DFT results

Within SevenNet-0 (machine-learned potential), SbSO (space group I4/mmm) (pressure: 4 GPa) is found to have a V/N of 17 Å³ per atom.

Within GGA-PBEsol, Ba3Si2Ge2 (space group Immm) is found to have a B_0 of 42 GPa.